Simulation summary

bare amorphous Al₂O₃ substrate, surface Al atom (bonded to 5 O; 2.5 Å below the adsorbate-free surface's top heavy atom) beside reacted ZnEt2 (split into C2H5Zn (on O) and C2H5 (on Al)), surface concentration Γ = 0.90 nm⁻² by r2SCAN ΔSCF on r2SCAN+rVV10 geometries (remark: its lab check passed, but had no case like this; one small patch, and a learned potential made the glass; its calibration, in a metal, may not carry over; other products may be lower) -> core-level Al 2p3/2 binding energy (from the vacuum level of the adsorbate-free surface, calibrated to one measured line) 80.52 eV
Al(111) (clean surface), surface Al atom (bonded to 7 Al, and to O of the adsorbate; 0.2 Å above the adsorbate-free surface's top heavy atom; one of 2 alike) beside intact adsorbed CO2, surface concentration Γ = 0.91 nm⁻² by r2SCAN ΔSCF on r2SCAN+rVV10 geometries (remark: its lab check passed, but had no case like this; at best metastable, as a reacted form is lower) -> core-level Al 2p3/2 binding energy (from the Fermi level, calibrated to one measured line) 73.07 eV, core-level Al 2p3/2 binding-energy shift (relative to the substrate's own line) 0.42 eV, initial-state part of the Al 2p3/2 shift (relative to the substrate's own line) 0.32 eV, final-state (screening) part of the Al 2p3/2 shift (relative to the substrate's own line) 0.10 eV
AlN (0001) face with adsorbed fluorine (F/top-layer Al atomic ratio = 0.75), surface Al atom (bonded to 3 N, and to C of the adsorbate; 1.6 Å below the adsorbate-free surface's top heavy atom) beside reacted GaMe3 (split into C2H6Ga (on Al and F) and CH3 (on Al)), surface concentration Γ = 1.00 nm⁻² by r2SCAN ΔSCF on r2SCAN+rVV10 geometries (remark: its lab check passed, but had no case like this; the slab has an unscreened polarization field; the slab's own field lowers the top's lines by roughly 0.55 eV against the substrate's; its calibration, in a metal, may not carry over; other products may be lower) -> core-level Al 2p3/2 binding energy (from the vacuum level of the adsorbate-free surface, calibrated to one measured line) 79.12 eV